Simulation summary

crystal	space group	method	hole eff. mass (directional harmonic avg.) [m0]
ZnHg2SeTe2	C2	DFT-HSE06	0.672